First-principles data

Task: estimate the DFT (PBEsol) result for a neutral Al vacancy in InAlN2 [I-42d] (32-atom cell).
Answer: net magnetic moment of the simulation cell (spin only) 3 μB and maximum site-projected spin moment 0.238 μB

Q: What does SCAN give for a tantalum substitutional on osmium (Ta_Os) in pyrite-type OsS₂ (25% Ta substitution) (remark: doubtful)?
A: The net magnetic moment of the simulation cell (spin only) is 0.000 μB and the maximum site-projected spin moment is 0.000 μB.

Q: What does HSEsol give for a lead substitutional on indium (Pb_In) in β-InSe [P6₃/mmc, no. 194] (6.25% Pb substitution) (remark: doubtful)?
A: The net magnetic moment of the simulation cell (spin only) is 0.500 μB and the maximum site-projected spin moment is 0.059 μB.

Q: What does revPBE give for substitutional arsenic (As_S) in S [P3₁21, no. 152] (1-in-24 doping, with +1.5% equibiaxial strain parallel to (0001))?
A: The net magnetic moment of the simulation cell (spin only) is 1 μB and the maximum site-projected spin moment is 0.239 μB.

Task: estimate the HSE06@PBE result for a neutral missing yttrium atom (v_Y) in M'-type YTaO₄ (24-atom host supercell) (remark: doubtful).
Answer: net magnetic moment of the simulation cell (spin only) 3 μB

Q: What does rVV10 give for Y substituting for Sr in tetragonal SrC2 [I4/mmm] (1 in 8) (remark: doubtful: the moment doesn't fit the electron count, so bands are partly filled on this k-mesh)?
A: The net magnetic moment of the simulation cell (spin only) is 0.552 μB and the maximum site-projected spin moment is 0.039 μB.

Q: What does DFT (PBEsol) give for a silver substitutional on silicon (Ag_Si) (site 1 of 2) in GeSi₃O₈ [Cmmm, no. 65] (1 in every 6 substituted) (remark: doubtful)?
A: The net magnetic moment of the simulation cell (spin only) is 0.500 μB and the maximum site-projected spin moment is 0.180 μB.

Q: What does DFT (PBE) give for neutral antisite tungsten on the tellurium sublattice (W_Te) in a sheet of WTe₂ (36-atom host supercell)?
A: The net magnetic moment of the simulation cell (spin only) is 2 μB and the maximum site-projected spin moment is 0.882 μB.

Task: estimate the DFT-LDA result for a germanium substitutional on arsenic (Ge_As) in Al₄P₃As [I4̄2m, no. 121] (1-in-4 doping, with -0.5% equibiaxial strain parallel to (001)) (remark: doubtful).
Answer: net magnetic moment of the simulation cell (spin only) 0.190 μB and maximum site-projected spin moment 0.025 μB

Q: What does r2SCAN meta-GGA give for a neutral missing oxygen atom (v_O) in WO₃ [Pm3̄m, no. 221] (32-atom host supercell) (remark: doubtful: the moment doesn't fit the electron count, so bands are partly filled on this k-mesh)?
A: The net magnetic moment of the simulation cell (spin only) is 0.667 μB and the maximum site-projected spin moment is 0.161 μB.

Task: estimate the DFT (PBE) result for a zinc substitutional on chromium (Zn_Cr) in CuCrS₂ [R3m, no. 160] (1 in every 7 substituted).
Answer: net magnetic moment of the simulation cell (spin only) 17.03 μB and maximum site-projected spin moment 2.616 μB

Task: estimate the DFT (PBEsol) result for the neutral lithium interstitial (Liᵢ) in B2 CsBr (32-atom host supercell).
Answer: net magnetic moment of the simulation cell (spin only) 0.926 μB and maximum site-projected spin moment 0.069 μB

Q: What does DFT (PBE) give for Fe substituting for Mn in rutile MnF2 [P42/mnm] (1 in 8)?
A: The net magnetic moment of the simulation cell (spin only) is 1 μB and the maximum site-projected spin moment is 4.571 μB.

Q: What does DFT-LDA give for a neutral Mg interstitial in MgZnSe2 [P3m1] (36-atom cell) (remark: doubtful)?
A: The net magnetic moment of the simulation cell (spin only) is 0.000 μB.

Q: What does DFT (PBE) give for a tantalum substitutional on zirconium (Ta_Zr) (4-fold site) in Zr₃GeO₈ [I4̄2m, no. 121] (1 in every 6 substituted)?
A: The net magnetic moment of the simulation cell (spin only) is 1 μB.

Q: What does DFT-LDA give for a nitrogen substitutional on oxygen (N_O) in CaCl2-type GeO₂ (1-in-16 doping, with -1% equibiaxial strain parallel to (100))?
A: The net magnetic moment of the simulation cell (spin only) is 1 μB and the maximum site-projected spin moment is 0.682 μB.

Q: What does RPBE give for a neutral missing zinc atom (v_Zn) (4-fold site) in Zn₂Sn₃O₈ [P6₃mc, no. 186] (26-atom host supercell)?
A: The net magnetic moment of the simulation cell (spin only) is 2 μB and the maximum site-projected spin moment is 0.447 μB.

Task: estimate the r2SCAN meta-GGA result for Mg substituting for Sc (4-fold site) in Sc2GaAlO6 [Cm] (12.5% Mg).
Answer: net magnetic moment of the simulation cell (spin only) 1 μB and maximum site-projected spin moment 0.707 μB

Task: estimate the DFT (PBE) result for a neutral missing germanium atom (v_Ge) (site 1 of 3) in Ge₃Si₃N₈ [Pm, no. 6] (28-atom host supercell).
Answer: net magnetic moment of the simulation cell (spin only) 4 μB and maximum site-projected spin moment 0.941 μB

Task: estimate the r2SCAN meta-GGA result for C substituting for N in wurtzite AlN [P63mc] (4.17% C).
Answer: net magnetic moment of the simulation cell (spin only) 0.998 μB and maximum site-projected spin moment 0.315 μB

Task: estimate the DFT (PBEsol) result for a neutral Ga vacancy (site 1 of 3) in InGaN2 [P3m1] (36-atom cell) (remark: doubtful: the moment doesn't fit the electron count, so bands are partly filled on this k-mesh).
Answer: net magnetic moment of the simulation cell (spin only) 2.846 μB and maximum site-projected spin moment 0.496 μB

Q: What does DFT (PBE) give for a neutral missing indium atom (v_In) in HInO₂ [Pmn2₁, no. 31] (32-atom host supercell)?
A: The net magnetic moment of the simulation cell (spin only) is 3 μB and the maximum site-projected spin moment is 0.491 μB.

Task: estimate the DFT (PBEsol) result for a neutral missing yttrium atom (v_Y) (site 2 of 3) in La₂Y₃LuO₉ [Cm, no. 8] (30-atom host supercell).
Answer: net magnetic moment of the simulation cell (spin only) 3 μB and maximum site-projected spin moment 0.627 μB

Task: estimate the DFT (PBEsol) result for C substituting for N (site 2 of 2) in β-Ge3N4 [P63/m] (12.5% C) (remark: doubtful).
Answer: net magnetic moment of the simulation cell (spin only) 0.111 μB and maximum site-projected spin moment 0.058 μB

Q: What does PBE+D3(BJ) give for a neutral As vacancy (site 2 of 2) in Ga4PAs3 [Pmm2] (32-atom cell) (remark: doubtful)?
A: The net magnetic moment of the simulation cell (spin only) is 0.000 μB and the maximum site-projected spin moment is 0.000 μB.

Task: estimate the PBE+D4 result for a neutral Na interstitial in NaCuO2 [Cmcm] (32-atom cell) (remark: doubtful).
Answer: net magnetic moment of the simulation cell (spin only) 0.000 μB and maximum site-projected spin moment 0.029 μB

Task: estimate the r²SCAN0 result for a cadmium substitutional on aluminum (Cd_Al) (4-fold site) in Al₂NP [P3m1, no. 156] (5.56% Cd substitution) (remark: doubtful).
Answer: net magnetic moment of the simulation cell (spin only) 0.003 μB and maximum site-projected spin moment 0.001 μB

Q: What does DFT (PBEsol) give for neutral antisite gallium on the nitrogen sublattice (Ga_N) (site 1 of 6) in InGa₂N₃ [P3m1, no. 156] (36-atom host supercell) (remark: doubtful)?
A: The net magnetic moment of the simulation cell (spin only) is 0.375 μB and the maximum site-projected spin moment is 0.039 μB.

Q: What does DFT (PBEsol) give for a neutral missing palladium atom (v_Pd) in K₂PdCl₄ [P4/mmm, no. 123] (28-atom host supercell)?
A: The net magnetic moment of the simulation cell (spin only) is 2.002 μB and the maximum site-projected spin moment is 0.223 μB.

Task: estimate the DFT (PBEsol) result for a neutral native nitrogen interstitial (Nᵢ) in chalcopyrite BeSiN₂ (32-atom host supercell).
Answer: net magnetic moment of the simulation cell (spin only) 1 μB and maximum site-projected spin moment 0.460 μB

Q: What does DFT (PBE) give for an arsenic substitutional on sulfur (As_S) in α-Hg₃S₂Cl₂ (1 in every 8 substituted)?
A: The net magnetic moment of the simulation cell (spin only) is 1 μB and the maximum site-projected spin moment is 0.216 μB.

Q: What does HSEsol give for a neutral missing boron atom (v_B) in wurtzite BP [P6₃mc, no. 186] (36-atom host supercell) (remark: doubtful)?
A: The net magnetic moment of the simulation cell (spin only) is 0.250 μB and the maximum site-projected spin moment is 0.064 μB.